Computed values

Task: estimate the r²SCAN+rVV10 result for a vacancy of Se in free-standing monolayer 1T-HfSe2 (remark: a shallow level, mostly set by the cell's size; depends on the cell's size; such values missed their lab check).
Answer: ε(2+/+) − E_v 0.46 eV, E_c − ε(2+/+) 0.49 eV, CTL (+2/+1) w.r.t. vacuum -5.43 eV, ε(+/0) − E_v 0.76 eV, E_c − ε(+/0) 0.19 eV and CTL (+1/0) w.r.t. vacuum -5.13 eV

Q: What does RPBE//rev-vdW-DF2 give for Cu(hfac)2 adsorbed on Al-terminated θ-CuAl2(001) precovered with 2.7 CH3 per nm² (1.83 nm² cell, hfac: hexafluoroacetylacetonate) (remark: the same calculation in rev-vdW-DF2 missed its lab check on clean surfaces; the surface itself rearranges; it may split as it lands)?
A: The chemisorption or physisorption energy (negative if bound) is -2.60 eV and the adsorption energy relative to that on the clean surface (positive = destabilized) is 0.68 eV.

Q: What does RPBE give for O at the Mo/TiN coincidence phase boundary, (110) plane of Mo against the N-terminated (111) plane of TiN (areal solute density 1/0.98 nm⁻², commensurate 14:13 surface cells, θ = 0.8°, ε(TiN) = 0.2%, -2.7%) (remark: the same calculation in r2SCAN missed its lab check; an idealized interface, with no sites tried inside the TiN; the fracture surfaces are metastable)?
A: The solute-induced change in the work of separation per solute atom in the Rice-Wang model, solute on the TiN side after fracture (negative = embrittling) is 0.82 eV.

Task: estimate the RPBE//rev-vdW-DF2 result for the surface reaction CH₂CHCH₂_ads → CH₂CH_ads + CH₂_ads on NiSi₂(111), Si termination (remark: not checked against measurements).
Answer: ΔE_r (each adsorbed species calculated separately) 0.71 eV

Task: estimate the rev-vdW-DF2 result for Ru₂B₃ (#194) (remark: not checked against measurements).
Answer: E_f -0.33 eV per atom

Task: estimate the r²SCAN+rVV10 result for the etch step (*Si)SiCl3 + Cl(g) → *Si• + SiCl4(g) (Cl• breaking the last Si-Si back bond; once the site has reacted with 2 HCl) on Si(100)-(2×1), with one H on each dimer atom (1.18 nm² cell) (remark: not checked against measurements; its electronic state is in doubt; without the halogen atom's spin-orbit coupling).
Answer: E(adsorbed products) − E(separated reactants) -2.64 eV

Task: estimate the HSE06 on r²SCAN geometries result for an O atom (bonded to 2 In and 2 Zn; to 3 In and 2 Zn without the defect; 3.36 Å from the defect) at an O vacancy (charge +2; the missing O was bonded to 3 In; nearest metals In at 2.1 Å, In at 2.6 Å, In at 3.4 Å, In at 3.5 Å and In at 3.5 Å) in amorphous indium zinc oxide with an atomic In:Zn ratio of 2:1 (remark: such values missed their lab check; a learned potential made the glass).
Answer: C_Q (e²qQ/h) of ¹⁷O -2.79 MHz

Q: What does r2SCAN give for an O atom (bonded to 2 In and 2 Zn; 3.18 Å from the defect) at an O vacancy holding one H (charge -1; as H on metal; the missing O was bonded to 2 In and 2 Zn; nearest metals Zn at 1.9 Å, In at 2.1 Å, In at 2.1 Å, Zn at 2.5 Å and In at 3.2 Å) in amorphous In-Ga-Zn-O (In:Ga:Zn = 5:1:6) (remark: such values missed their lab check; a learned potential made the glass; it may ionize in a larger cell; metals trap two of the electrons, and in HSE06 such forms are almost never as stable as charge +1)?
A: The C_Q (e²qQ/h) of ¹⁷O is 3.05 MHz and the η_Q is 0.66.